Simulation summary

[DD-r2SCAN] monoclinic HfO2 [P21/c], Ag on Hf's site, net spin 1 μB at charge 0 and 0 μB at charge -1 (remark: one charge is never the lowest (negative U); the host also self-traps holes; such values missed their lab check): vertical emission energy if radiative (hole capture at charge -1) = 0.28 eV, vertical photoionization energy (hole release from charge 0) = 3.09 eV
[DD-r2SCAN] β-silicon nitride [P63/m], Ge_N defect, on N bonded to 3 Si at 1.74 Å on average, magnetization 0 μB per cell at charge +3 and 1 μB per cell at charge +2, not the lowest-energy form at charge +2 (remark: it has rearranged away from the named sites; one charge is never the lowest (negative U); such values missed their lab check): vertical emission energy if radiative (electron capture at charge +3) = 4.07 eV, vertical photoionization energy (electron release from charge +2) = 6.60 eV, vertical emission energy if radiative (hole capture at charge +2) = 0.36 eV, vertical photoionization energy (hole release from charge +3) = 2.88 eV
[DFT-HSE06] α-quartz silica [P3221], Pb_Si defect, total spin moment of 0 μB in the 0 charge state and 1 μB in the -1 charge state (remark: such energies were too low in their lab check): vertical emission energy if radiative (electron capture at charge 0) = 1.75 eV, vertical photoionization energy (electron release from charge -1) = 4.61 eV, vertical emission energy if radiative (hole capture at charge -1) = 3.21 eV, vertical photoionization energy (hole release from charge 0) = 6.07 eV
[DFT-HSE06] 4H-SiC [P63mc], Cl on C's site, on the hexagonal site of C, net spin 0 μB at charge +1 and 1 μB at charge 0 (remark: the spin is unsure; a lower electronic state was found; such energies were too low in their lab check): vertical emission energy if radiative (electron capture at charge +1) = 0.07 eV, vertical photoionization energy (electron release from charge 0) = 1.33 eV, vertical emission energy if radiative (hole capture at charge 0) = 1.81 eV, vertical photoionization energy (hole release from charge +1) = 3.07 eV